Task: estimate the r²SCAN result for the (001) surface of BaAgSn3 (space group I4mm) (ending in half a plane of Ba over Sn and, on the other side, ending in half a plane of Ba over Ag).
Answer: mean surface energy γ 0.69 J/m2 and azimuthally averaged mean surface stress (tensile > 0) -0.2 N/m

Task: estimate the r²SCAN result for CuEuAs (10$\bar{1}$1) (space group No. 194) (top layer Eu, then Cu and, on the other side, top layer Cu, then As).
Answer: mean surface energy γ 1.06 J/m2 and azimuthally averaged mean surface stress (tensile > 0) 0.1 N/m

Q: What does r2SCAN+rVV10 give for CdHgTe$_{2}$ (30$\bar{1}$) (space group No. 8) (top layer a half layer of CdHgTe2, then CdHgTe2)?
A: The mean surface energy γ is 0.36 J/m2, the E − E$_{VBM}$ of occupied surface states is 0.20 eV and the azimuthally averaged mean surface stress (tensile > 0) is 0.2 N/m.

Q: What does r2SCAN+rVV10 give for the (101) surface of Mg2SnSiAs4 (space group I-4) (ending in half a plane of Mg over As and Sn and, on the other side, ending in half a plane of Mg over As and Mg)?
A: The mean surface energy γ is 1.02 J/m2 and the azimuthally averaged mean surface stress (tensile > 0) is 0.9 N/m.

Task: estimate the r²SCAN result for hexagonal Ti$_{5}$Si$_{3}$ (10$\bar{1}$1) (top layer Si, then Ti and, on the other side, top layer 2 Ti, then Si).
Answer: mean surface energy γ 2.39 J/m2 and azimuthally averaged mean surface stress (tensile > 0) 1.5 N/m

Task: estimate the r²SCAN result for InAgCuY (100) (space group No. 216) (top layer YIn, then CuAg and, on the other side, top layer CuAg, then YIn).
Answer: mean surface energy γ 1.30 J/m2 and azimuthally averaged mean surface stress (tensile > 0) 1.6 N/m

Q: What does r²SCAN give for Be$_{5}$Zr (0001) (space group No. 191) (top layer ZrBe$_{2}$, then 3 Be and, on the other side, top layer 3 Be, then ZrBe$_{2}$)?
A: The mean surface energy γ is 2.62 J/m2 and the azimuthally averaged mean surface stress (tensile > 0) is 0.9 N/m.

Task: estimate the r²SCAN result for TiHfAs$_{2}$ (10$\bar{1}$1) (space group No. 186) (top layer As, then Hf and As and, on the other side, top layer Hf, then As).
Answer: mean surface energy γ 1.39 J/m2 and azimuthally averaged mean surface stress (tensile > 0) 0.9 N/m